DFT results

hexagonal Zn₃LaAs₃ (space group No. 194) by r2SCAN -> ρ 5.90 g/cc
orthorhombic TiCrAgSe₄ (space group No. 46) by r2SCAN -> ρ 5.55 g/cc
CeCuSn (space group P63/mmc) by r2SCAN -> ρ 7.30 g/cc
Ba3SrSn2O6 (space group P-3m1) by r2SCAN -> ρ 5.75 g/cc
Zn8Al (space group I4/mmm) by r2SCAN -> ρ 6.77 g/cc
CsGa(SeO3)2 (space group C2/m) by r2SCAN -> ρ 4.53 g/cc
orthorhombic AlAg₂F₅ (space group No. 63) by r2SCAN (remark: elastically unstable) -> ρ 4.92 g/cc
tetragonal Sn₃Pt₄MgBa₂ (space group No. 115) by r2SCAN -> ρ 9.94 g/cc
tetragonal Sn₂Ni₂Th (space group No. 129) by r2SCAN -> ρ 9.90 g/cc
cubic U₃Sb₄ (space group No. 220) by r2SCAN+rVV10 -> ρ 10.2 g/cc
trigonal V₂YK₃O₈ (space group No. 164) by r2SCAN -> ρ 3.17 g/cc
tetragonal Rh₂FeTi (space group No. 123) by r2SCAN -> ρ 9.33 g/cc
monoclinic AgInO₅Se (space group No. 15) by r2SCAN -> ρ 5.63 g/cc
monoclinic Cs₂CdBr₄ (cesium tetrabromocadmate) (space group No. 14) by r2SCAN+rVV10 -> ρ 4.22 g/cc
orthorhombic MnCr₃ (space group No. 71) by r2SCAN (remark: elastically unstable) -> ρ 6.43 g/cc
MnFe6Ga (space group P-6m2) by r2SCAN -> ρ 7.87 g/cc
tetragonal AlPt₄Mg₂Si₃ (space group No. 115) by r2SCAN (remark: elastically unstable) -> ρ 9.53 g/cc
trigonal ULi₂I₆ (space group No. 163) by r2SCAN+rVV10 -> ρ 5.18 g/cc
trigonal Pd₄Mg₃Y₂ (space group No. 164) by r2SCAN (remark: elastically unstable) -> ρ 6.48 g/cc
monoclinic C₄H₈BF₄LiO (space group No. 14) by r2SCAN+rVV10 -> ρ 1.62 g/cc
monoclinic Ga₂PbBr₈ (space group No. 12) by r2SCAN+rVV10 -> ρ 4.37 g/cc
Ag3NiPd3O8 (space group C2/m) by r2SCAN+U (remark: elastically unstable) -> ρ 7.46 g/cc
orthorhombic WHfO₄ (space group No. 65) by r2SCAN+U -> ρ 9.68 g/cc
monoclinic Zr₃CrIn₃S₈ (space group No. 11) by r2SCAN (remark: elastically unstable) -> ρ 4.30 g/cc